r2SCAN predicts that a (0001) slab of Bi15Sc16MoS48 (space group R3, No. 146) has an E_surf of 0.49 J m⁻².
the study of adsorption in HSE06 (starting from r2SCAN's structures) predicts that a (110) slab of ThCu4Ag (space group F-43m, No. 216) has a S adsorption energy (HSE06) of -2.223 eV.